First-principles data

Crystal	System	Theory	Remark	Log10 of the permeability in mol/(m s Pa) (dilute gas, 200 °C, median over 5 cells)	Log10 of the permeability in mol/(m s Pa) (dilute gas, 400 °C, median over 5 cells)	Log10 of the permeability in mol/(m s Pa) (dilute gas, 900 °C, median over 5 cells)
CaMgSi2O6 in non-crystalline form	one H2O molecule	transition-state theory on r²SCAN+rVV10	not checked against measurements; a learned potential made the glass; for the intact gas, which may also react with the glass; uncertain by an order of magnitude or more; a real film may be far more permeable; in some cells the gas reacts beyond the saddle, or a lower path may be missing, or one of the path's saddles is unconfirmed, so the barrier may be too low	-20.2	-19.0	-17.7